SCAN+rVV10 predicts that the wolframite-type gallium orthotantalate(001) surface (9.9 Å thick film) has an ionization potential of 7.29 eV.
optB88-vdW predicts that the monoclinic Ag2SiTe3(010) surface [P2_1/c] (3.6 Å thick film) has an ionization potential of 5.37 eV.
HSEsol gives a sheet of ZrPtSe4 [C2/m] (1 layer) an ionization potential of 5.75 eV.
HISS predicts that the tetragonal CrNa2KO4(100) surface [I-42m] (5.7 Å thick film) has an ionization potential of 6.25 eV.
DFT-HSE06 gives the (100) surface plane of tetragonal disodium chromate (Na2CrO4) [I-42m] (5.5 Å thick film) an ionization potential of 7.42 eV.
BLYP+D3 predicts that the (100) surface of BaAl2Te4 [P4/nbm] (16.9 Å film) has an ionization potential of 5.09 eV.
DFT-HSE06 predicts that Te replacing S (site 2 of 2) in a sheet of ZrS2I2 (1 of 12 replaced) has an ionization potential of 6.45 eV.
WC predicts that the monoclinic ordered PbS0.25Se0.75(100) surface [P2_1/m] (8.6 Å thick film) has an ionization potential of 4.62 eV.
HISS+SOC gives the cubic BiAgSr(110) surface [F-43m] (10.0 Å thick film) an ionization potential of 3.82 eV.
HSE03 predicts that the monoclinic GaCd2CuS4(010) surface [Cm] (7.8 Å thick film) has an ionization potential of 5.78 eV.
DFT-PBEsol predicts that the (001) surface of CaO2 [Immm] (11.4 Å film) has an ionization potential of 3.82 eV.
DFT (LDA) gives the (110) surface plane of monoclinic aluminium niobate (AlNbO4) [C2/c] (8.6 Å thick film) an ionization potential of 6.55 eV.
DFT-HSE06 predicts that the (11-20) surface of YGaN2 [P3m1] (5.3 Å film) has an ionization potential of 4.30 eV.
DFT-PBEsol predicts that a (11-20) film of BeRb4P2 (thickness t ≈ 9 Å (ordered-cell indices), Cd substitution at the outermost Be sites) has an ionization potential of 2.74 eV.
DFT-HSE06 predicts that the (010) surface of PBr5 [Pbcm] (8.8 Å film) has an ionization potential of 6.76 eV.
HISS predicts that the trigonal ordered Cd0.75Zn0.25S0.75Te0.25(11-20) surface [P3m1] (10.3 Å thick film) has an ionization potential of 6.07 eV.